Calculated properties

DFT (PBEsol) run on SrAu2ZnSn in I-4m2, neutral Zn vacancy, 25-atom cell, from the pure elements finished: E_form = 0.72 eV
OFR2 run on Zr4MoIn3 in P4/mmm, neutral missing Zr atom (12-fold site), 32-atom supercell, referenced to the pure elements (remark: doubtful: it includes the strain energy of another functional's geometry) finished: E_form = 1.09 eV
MACE-MPA-0 (machine-learned potential) run on SrPtSb in P-6m2, neutral H in an interstitial position, 24-atom supercell, referenced to the pure elements finished: E_form = -0.19 eV
HSE06 hybrid DFT run on Ba3Fe2PbO9 in P-3m1, neutral Pb-on-Fe antisite, 30-atom cell, from the pure elements (remark: doubtful: it includes the strain energy of another functional's geometry) finished: E_form = 1.90 eV
vdW-DF3-opt1 run on Ti2V11 in R-3m, neutral V vacancy (16-fold site), 52-atom cell, V-rich (remark: doubtful: it includes the strain energy of another functional's geometry) finished: E_form = 4.59 eV
GAM run on Ba2Ga3Sn5 in P-4m2, neutral Ba vacancy, 30-atom cell, from the pure elements (remark: doubtful: it includes the strain energy of another functional's geometry) finished: E_form = 1.29 eV
HSE06 hybrid DFT run on Zr5C3Sn2 in P-1, neutral missing Zr atom (site 2 of 3), 30-atom supercell, referenced to the pure elements (remark: doubtful: it includes the strain energy of another functional's geometry) finished: E_form = 4.90 eV
HSE06 hybrid DFT run on SrSe2 in C2/c, neutral Sr vacancy, 24-atom cell, Se-rich (remark: doubtful: it includes the strain energy of another functional's geometry) finished: E_form = 2.39 eV
MS1 run on GaAl6PAs6 in R3m, neutral missing As atom (site 2 of 6), 42-atom supercell, referenced to the pure elements (remark: doubtful: it includes the strain energy of another functional's geometry) finished: E_form = 4.40 eV
WC run on CrCoAl5 in P4/mmm, neutral Al vacancy (11-fold site), 28-atom cell, from the pure elements (remark: doubtful: it includes the strain energy of another functional's geometry) finished: E_form = 2.04 eV
r2SCAN meta-GGA run on NbWGeSi3 in P4mm, neutral W vacancy, 24-atom cell, from the pure elements finished: E_form = 3.74 eV
LAK run on Y8P3S4 in C2/m, neutral missing Y atom (next to 2 P and 3 S), 30-atom supercell, referenced to the pure elements (remark: doubtful: it includes the strain energy of another functional's geometry) finished: E_form = 2.16 eV
HSE06 hybrid DFT run on NbRuAu in Cmcm, neutral Au vacancy, 36-atom cell, from the pure elements (remark: doubtful: it includes the strain energy of another functional's geometry) finished: E_form = 0.99 eV
HSE06 hybrid DFT run on Sc3In2AlN6 in P-3m1, neutral In vacancy, 36-atom cell, from the pure elements (remark: doubtful: it includes the strain energy of another functional's geometry) finished: E_form = 6.50 eV
SCAN+rVV10 run on Sc2Bi3SbTe9 in P1, neutral missing Te atom (site 4 of 9), 30-atom supercell, referenced to the pure elements (remark: doubtful: it includes the strain energy of another functional's geometry) finished: E_form = 1.47 eV
DFT (PBEsol) run on CaMg2PAs in P3m1, neutral native As interstitial, 30-atom supercell, referenced to the pure elements finished: E_form = 2.87 eV